Compound  Symmetry  System  Functional  Remark  Result
a-In–Ga–Zn–O with cation ratio In:Ga:Zn = 1:1:2  -  O atom (neighbours Zn at 1.97 Å (which has 4 O), Zn at 2.03 Å (4 O), In at 2.08 Å (5 O), In at 2.15 Å (5 O)), defect-free quenched configuration #8, spectral broadening 1 eV, measured ZnO peak used as the energy calibration standard  r²SCAN with a full core hole  not checked against measurements; a learned potential made the glass  oxygen K-edge photoabsorption cross section at peak 1 of 3 0.78 Mb; σ_abs at O K-edge peak 2 of 3 0.98 Mb; maximum cross-section of the 3rd of 3 peaks in the O K-edge absorption spectrum 0.45 Mb
monoclinic HfO2  -  Si–Si defect pair (Si_Hf–Si_Hf), charge state -1, total spin 1/2, approximate point group C1  r²SCAN on HSE06 geometries  this charge is never the stable one  sum of Hf atomic spin populations 0.04 electrons; sum of O atomic spin populations 0.35 electrons; sum of Si atomic spin populations 0.61 electrons
wurtzite ZnO  -  Te at the O position (Te_O), charge +1, spin 1/2, about C1 symmetry, nucleus: Zn with 3 O at 1.94 to 1.95 Å and 1 Te at 2.64 Å, 2.64 Å from the atom with the most spin  r²SCAN on HSE06 geometries  the isotropic part lacks core polarization  isotropic hyperfine coupling constant of ⁶⁷Zn -33.2 MHz; b(⁶⁷Zn) (hyperfine convention A∥ = a + 2b) 6.03 MHz
ZB GaAs  -  Os at the Ga position (Os_Ga), charge 0, spin 1/2, about C3v symmetry, nucleus: As with 1 Os at 2.38 Å and 3 Ga at 2.46 to 2.49 Å, 2.38 Å from the atom with the most spin, mean of 3 alike  HSE06  sensitive to the k-mesh; rough, as it's sensitive to the k-mesh; the isotropic part lacks core polarization; in a test radical the isotropic part was over 25% off the all-electron value  arsenic-75 hyperfine tensor eigenvalue with the smallest absolute value -12.9 MHz; intermediate-magnitude principal value of the ⁷⁵As hyperfine tensor -16.2 MHz; largest-magnitude principal value of the ⁷⁵As hyperfine tensor -25.3 MHz
alpha-Al2O3  R-3c, rhombohedral  Ga–H defect pair (Ga_Al–H_i), N↑ − N↓ equivalent to 1 μB at q = 0 and 0 μB at q = -1  HISS  one charge is never the lowest (negative U)  mass-weighted atomic displacement between the relaxed 0 and -1 charge states 3.09 amu^½ Å; peak atomic displacement for the 0/-1 charge-state pair 0.29 Å
Sn solute at the Σ7(0001) twist GB in hcp Ru  -  Ru-site substitution, solute areal density 0.75 nm⁻²  LAK + Landauer transport  the same calculation in r2SCAN missed its lab check on pure metals' clean boundaries; may not be converged  impurity-induced excess boundary resistance (resistance × area) 0.061 fΩ m²; resistance–area product (RA) 0.695 fΩ m²; average probability of electron reflection 54.0 %; area-normalised Landauer conductance, G/A 0.7781 ×10¹⁵ S/m²
α-cristobalite SiO2 (101) with silanol number α_OH = 4.9 nm⁻² (single silanols)  -  C atom (bonded to 3 H and C; one of 3 alike) of intact adsorbed Al(OEt)3, surface concentration Γ = 0.61 nm⁻²  r²SCAN on r²SCAN+rVV10 geometries  -  ground-state Bader charge of C 0.11 e; net Bader charge of the core-ionized carbon atom, core-hole charge included -1.09 e; Bader electrons gained by the adsorbate upon core-hole creation (overestimates the charge transfer) 0.05; initial-state C 1s CLS range over like atoms (max − min) 0.31 eV
wurtzite AlN  -  Fe at the Al position (Fe_Al), charge +1, spin 2, about C3v symmetry, nucleus: Al with 4 N at 1.89 to 1.90 Å, 4.36 Å from the atom with the most spin, mean of 3 alike  HSE06  the isotropic part lacks core polarization  aluminum-27 A-tensor principal value closest to zero -0.11 MHz; intermediate-magnitude principal component of A(²⁷Al) -0.12 MHz; largest-magnitude principal component of A(²⁷Al) 0.65 MHz
amorphous indium zinc oxide with an atomic In:Zn ratio of 5:1  -  O atom (bonded to 3 In; 3.99 Å from the defect) at interstitial H (charge -1; as H on metal; nearest metals Zn at 1.7 Å, In at 1.9 Å, In at 2.3 Å, In at 3.1 Å and In at 3.4 Å)  r²SCAN  such values missed their lab check; a learned potential made the glass; usually not the lowest form at this charge  ¹⁷O quadrupolar coupling constant C_Q 2.32 MHz; quadrupolar asymmetry 0.75
HfZrO4  Pc  La on Hf's site next to La on Zr's site, polar orthorhombic phase, Hf and Zr in alternate (001) planes, charge -1, spin 1/2, about C1 symmetry, nucleus: O with 2 Hf at 2.07 to 2.11 Å and 1 Zr at 2.16 Å, 2.68 Å from the atom with the most spin  r²SCAN on HSE06 geometries  this charge is never the stable one; the defect's images may have set the spin's place  nuclear quadrupole coupling constant of ¹⁷O 0.87 MHz; Voronoi spin population of the atom 0.050 electrons
Cu  Fm-3m, cubic  Mo–Mo solute pair (both atoms on Cu lattice sites), 108-site cell, d_pair = 2.37 Å, site-to-site distance 2.53 Å, 4 host neighbors in common  r²SCAN  -  μ(Mo) 0.00 μ_B
H/Ge(100)-(2×1) (1 H on each dimer atom)  -  ordered monolayer of the alkene C8H3F5 (Ge-H* + R-CH=CH2 → Ge-CH2CH2R*, R = pentafluorophenyl), packing density 3.13 molecules/nm², 2 per supercell  BEEF-vdW on rev-vdW-DF2 geometries  this kind of calculation missed its lab check; such changes were mostly too negative  change in work function after coating, taken as the vacuum-level step with band bending neglected 0.60 eV
Ga on Si's site near the interface of SiO2 on the polar faces of GaN  -  1.3 Å into the amorphous SiO2 from interface 2, the N face, (000-1), of GaN against SiO2, at a site bonded to 1 N + 3 O  r²SCAN  one site in one model; involves a charge at which the stack's own anions bond to each other; the same calculation in HSE06 missed its lab check  effective Hubbard correlation energy U of the defect at charge 0 -0.55 eV
noncentrosymmetric orthorhombic Pca2₁ polymorph of ZrO2  -  in-plane lattice fixed to the polar phase's (101) plane at -3% biaxial strain, most stable orientation of this phase  HSE06 on r²SCAN+rVV10 geometries  not checked against measurements  highest occupied level relative to that of the polar Pca2_1 film, aligned at the anions 0.00 eV; ΔE_CBM vs polar Pca21 film (anion alignment) 0.00 eV
cubic Y2O3  Ia-3  Al on Y's site next to interstitial O, charge -2, C1 symmetry, atom: the defect's O, with 1 Al, 3 Y and 6 O as neighbours  r²SCAN  -  largest eigenvalue of the on-site force-constant matrix (all other atoms held fixed) 27.2 eV/Å²; on-site force constant along the intermediate principal axis (all other atoms fixed) 15.6 eV/Å²; lowest eigenvalue of the single-atom Hessian (all other atoms frozen) 13.7 eV/Å²
bare RuAl(110)  -  ordered monolayer of the thiol C12H10S (R-SH → RS* + ½ H2, R = biphenyl-4-yl), 3.99 molecules per nm², 2 per cell  optB88-vdW on rev-vdW-DF2 geometries  not checked against measurements; r2SCAN+rVV10's magnetism here may be an artefact  average reaction energy per adsorbate (uncoated surface and gas as reference, negative = favourable) -2.90 eV
monoclinic As2Te3  -  Se at the Te position (Se_Te), Wyckoff letter i, multiplicity 4, bonded to 3 As, mean bond length 2.80 Å  r²SCAN+rVV10  -  Bader charge of the Se atom in charge state 0 -0.44 e
a-In–Ga–Zn–O with cation ratio In:Ga:Zn = 1:2:1  -  O vacancy holding one H (charge 0; as H on metal; the missing O was bonded to 2 Ga and 1 Zn; nearest metals Zn at 1.7 Å, Ga at 1.9 Å, Ga at 1.9 Å, Ga at 3.1 Å and Zn at 3.3 Å)  LAK on r²SCAN geometries  not checked against measurements; a learned potential made the glass; it may ionize in a larger cell; this form is never the stable one in HSE06  standard deviation of the complete electron paramagnetic resonance line shape from hyperfine coupling to indium, gallium and hydrogen nuclei 94.3 mT; standard deviation σ of the entire In, Ga and H hyperfine pattern in ESR after removing the nucleus with the largest contribution 29.2 mT; spin delocalization (participation ratio, fraction of the ~170-atom cell) 0.042
V_O near the SiO2/Al0.25Ga0.75N interface on the polar faces of Al0.25Ga0.75N  -  amorphous SiO2 on Al0.25Ga0.75N(0001) (metal polarity), interface 1, 2.6 Å into the SiO2, Si coordination 2  HSE06  one site in one model  total spin moment in charge state +1 1 μ_B; shortest Si–Si internuclear distance across the vacancy with defect charge q = +1 2.73 Å; Hirshfeld spin on the main spin-bearing atom, Si, q = +1 0.30 μ_B
C2H4 adsorbate on a fluorinated anatase TiO2(101) slab with 5.2 nm⁻² terminal F and 5.2 nm⁻² bridging F  -  adsorbed as the whole molecule, 0.86 per square nanometre  RPBE-D3//r²SCAN+rVV10  not checked against measurements  adsorption energy, negative when adsorption is favourable -0.23 eV
NH3-assisted hydrolysis of the Si–O bond in the silicon oxynitride cluster model Si(NH2)2(OH)-OSiH3 in aqueous solution  -  3 additional explicit H₂O, etchant at 1 mol L⁻¹, associative reaction path  ωB97M-V/SMD//B3LYP-D4  this method missed its lab check  Gibbs free energy of the reactant complex relative to the separated reactants at 25 °C 27.2 kJ/mol; Gibbs free energy difference ΔG at 25 °C of transition state 1 (Si-O formation accompanied by H transfer) with respect to the sum of the isolated reactants 50.1 kJ/mol; ΔG of the first intermediate (adduct) vs. separated reactants at 25 °C 16.2 kJ/mol; relative free energy of the second transition structure (H transfer) at 25 °C, with the sum of the isolated reactants set to zero 31.5 kJ/mol; relative Gibbs energy of the adduct INT2 (25 °C, separated reactants as zero) -12.2 kJ/mol; ΔG‡ of TS3 (step with 2 H transfers) with respect to the separated reactants at 25 °C 33.0 kJ/mol
isolated H adatom on the bare InAs(110) surface  -  -  transition-state theory on HSE06//r²SCAN+rVV10 with r²SCAN+rVV10's prefactor  the same calculation in r2SCAN+rVV10 missed its lab check on barriers  surface-diffusion hop rate per path, lowest-barrier direction, 25 °C 0.0068 s⁻¹; surface-diffusion hop rate per path, lowest-barrier direction, 100 °C 8.3 s⁻¹; surface-diffusion hop rate per path, lowest-barrier direction, 250 °C 29000 s⁻¹; surface-diffusion hop rate per path, lowest-barrier direction, 400 °C 2.7e+06 s⁻¹
cubic Sc2O3  Ia-3, cubic  Mg–Zr defect pair (Mg_Sc–Zr_Sc), energetically preferred configuration in each charge state  DD-r²SCAN  the pair may not be bound; not checked against measurements  relaxation volume ΔV_rel of the -2 charge state, Fermi energy at the valence band edge 5.3 Å^3; ΔV_rel (q = -2, E_F = E_C) 2.7 Å^3; minimum dE_f/dε over defect orientations for biaxial tensile strain in the (001) plane, q = -2, E_F at the VBM -73 meV/%; max. slope of formation energy vs. (001) biaxial tensile strain across orientational variants of the defect, q = -2, E_F = VBM -68 meV/%; rate of change of the formation energy with uniaxial-stress tensile strain along [110], q = -2, Fermi energy at the valence band edge, lowest value over orientations -45 meV/%; maximum strain derivative of the defect formation energy over orientations, uniaxial tension along [110], charge state -2, Fermi level at the VBM -8 meV/%
Pd_3 supported on the 0.5 ML (2×1) phase of O chemisorbed in the threefold hollows of Mo(110)  -  putative global minimum, including any reaction with the surface  PBEsol  the same calculation in r2SCAN+rVV10 missed its lab check; it reacts with the surface, and a lower structure may well be missing  binding energy per atom relative to isolated adatoms (positive = bound) 0.32 eV; formation energy per atom relative to the bulk metal 0.18 eV; binding energy per atom relative to free atoms (positive = bound) 4.26 eV